DFT results

tin silicide Sn3Si (space group I-42d, No. 122), (110)-oriented surface, d_slab = 11.2 Å by rev-vdW-DF2 → near-Fermi-level density of states (DOS, window half-width ≈ 0.2 eV) 0.385 states/eV per atom
iron antimonide FeSb2, slab cut parallel to the (010) plane, t ≈ 13 Å, outermost Sb atoms replaced with P by GGA-PBEsol → near-Fermi-level density of states (DOS, window half-width ≈ 0.2 eV) 0.587 states/eV per atom, spin polarisation in the vicinity of the Fermi level -13.98 %, maximum site-projected spin moment 0.728 Bohr magnetons
platinum nickel silicide Pt3NiSi4 (space group P21/m, No. 11), (010)-oriented surface, d_slab = 5.3 Å by r²SCAN → near-Fermi-level density of states (DOS, window half-width ≈ 0.2 eV) 0.423 states/eV per atom
(001)-oriented B1 BiY surface, d_slab = 6.3 Å by GGA-PBE (remark: doubtful) → near-Fermi-level density of states (DOS, window half-width ≈ 0.2 eV) 0.115 states/eV per atom
(110)-oriented intermetallic NiRu surface (space group P4/mmm, No. 123), d_slab = 7.2 Å by r2SCAN+rVV10 → near-Fermi-level density of states (DOS, window half-width ≈ 0.2 eV) 1.604 states/eV per atom
ZrHfSe2Te2 (space group Cm, No. 8) by PBE+D3(BJ) → near-Fermi-level density of states (DOS, window half-width ≈ 0.2 eV) 0.211 states/eV per atom
(100)-oriented TiSi2-type TiGe2 surface, d_slab = 6.2 Å by GGA-PBEsol → near-Fermi-level density of states (DOS, window half-width ≈ 0.2 eV) 0.865 states/eV per atom
platinum nickel silicide PtNiSi2 (space group Pmn21, No. 31) by LDA → near-Fermi-level density of states (DOS, window half-width ≈ 0.2 eV) 0.271 states/eV per atom
rutile VO2 (space group P42/mnm, No. 136) by RPBE → near-Fermi-level density of states (DOS, window half-width ≈ 0.2 eV) 0.513 states/eV per atom, spin polarisation in the vicinity of the Fermi level 99.13 %, maximum site-projected spin moment 1.075 Bohr magnetons
intermetallic RuCuAl4 (space group I422, No. 97) by r2SCAN+SOC → near-Fermi-level density of states (DOS, window half-width ≈ 0.2 eV) 0.461 states/eV per atom
NbZrCN (space group P4/mmm), (110) surface, 6.7 Å film by GGA-PBE → near-Fermi-level density of states (DOS, window half-width ≈ 0.2 eV) 0.418 states/eV per atom
Zr5C2N3 (space group C2/m, No. 12) by GGA-PBEsol → near-Fermi-level density of states (DOS, window half-width ≈ 0.2 eV) 0.275 states/eV per atom
(110)-oriented intermetallic Ti2PdZn surface (space group P4mm, No. 99), d_slab = 6.8 Å by GGA-PBE → near-Fermi-level density of states (DOS, window half-width ≈ 0.2 eV) 1.099 states/eV per atom
(0001)-oriented hcp Li surface, d_slab = 10.2 Å by LDA → near-Fermi-level density of states (DOS, window half-width ≈ 0.2 eV) 0.529 states/eV per atom
(11-20)-oriented Ni2AsSb surface (space group P-6m2, No. 187), d_slab = 3.8 Å by GGA-PBEsol → near-Fermi-level density of states (DOS, window half-width ≈ 0.2 eV) 0.515 states/eV per atom
intermetallic AgAl (space group R-3m, No. 166) by GGA-PBE → near-Fermi-level density of states (DOS, window half-width ≈ 0.2 eV) 0.322 states/eV per atom, mean Fermi speed 9.978 10⁵ m/s
intermetallic LaAg2 (space group Imma, No. 74) by r2SCAN+SOC → near-Fermi-level density of states (DOS, window half-width ≈ 0.2 eV) 0.772 states/eV per atom
pyrite-type NiS2 (space group Pa-3), (001) surface, 5.5 Å film by r²SCAN → near-Fermi-level density of states (DOS, window half-width ≈ 0.2 eV) 0.425 states/eV per atom
hafnium tantalum niobium carbide HfTaNbC3 (space group P3m1, No. 156) by r²SCAN → near-Fermi-level density of states (DOS, window half-width ≈ 0.2 eV) 0.260 states/eV per atom
CuSnO2 (space group P4mm), sheet, 1 layer by LDA (remark: doubtful) → near-Fermi-level density of states (DOS, window half-width ≈ 0.2 eV) 0.243 states/eV per atom
(111)-oriented intermetallic Al3Zn surface (space group Pm-3m, No. 221), d_slab = 13.9 Å by GGA-PBE (remark: doubtful) → near-Fermi-level density of states (DOS, window half-width ≈ 0.2 eV) 0.346 states/eV per atom
intermetallic ScAg2 (space group I4/mmm, No. 139) by GGA-PBEsol → near-Fermi-level density of states (DOS, window half-width ≈ 0.2 eV) 0.415 states/eV per atom, mean Fermi speed 5.072 10⁵ m/s
tantalum silicide TaSi (space group P63/mmc, No. 194), (0001)-oriented surface, d_slab = 19.7 Å by r²SCAN (remark: doubtful) → near-Fermi-level density of states (DOS, window half-width ≈ 0.2 eV) 0.526 states/eV per atom
CaPd2Ge2 (space group I4/mmm), (100) surface, 8.7 Å film by r²SCAN → near-Fermi-level density of states (DOS, window half-width ≈ 0.2 eV) 0.527 states/eV per atom
vanadium chloride VCl3 (space group R-3, No. 148), free-standing 2D crystal, 1L by PBE+D3(BJ) → near-Fermi-level density of states (DOS, window half-width ≈ 0.2 eV) 0.980 states/eV per atom, spin polarisation in the vicinity of the Fermi level 100 %, maximum site-projected spin moment 1.849 Bohr magnetons
tantalum tungsten silicide TaWSi4 (space group Cmmm, No. 65) by GGA-PBEsol → near-Fermi-level density of states (DOS, window half-width ≈ 0.2 eV) 0.238 states/eV per atom
(110)-oriented beta-AlPt surface, d_slab = 10.9 Å by LDA → near-Fermi-level density of states (DOS, window half-width ≈ 0.2 eV) 0.409 states/eV per atom
(10-11)-oriented rhombohedral GeSb2Te4 surface, d_slab = 7.5 Å by GGA-PBE → near-Fermi-level density of states (DOS, window half-width ≈ 0.2 eV) 0.635 states/eV per atom
MoPI (space group P63mc) by LDA → near-Fermi-level density of states (DOS, window half-width ≈ 0.2 eV) 0.307 states/eV per atom
(010)-oriented Ta3CN2 surface (space group Amm2, No. 38), d_slab = 18.3 Å by rev-vdW-DF2 → near-Fermi-level density of states (DOS, window half-width ≈ 0.2 eV) 0.338 states/eV per atom
tantalum niobium carbide TaNbC2 (space group P4/mmm, No. 123), (110)-oriented surface, d_slab = 6.7 Å by rev-vdW-DF2 (remark: doubtful) → near-Fermi-level density of states (DOS, window half-width ≈ 0.2 eV) 0.410 states/eV per atom
(010)-oriented intermetallic TiTaAl4 surface (space group Amm2, No. 38), d_slab = 7.7 Å by LDA → near-Fermi-level density of states (DOS, window half-width ≈ 0.2 eV) 0.502 states/eV per atom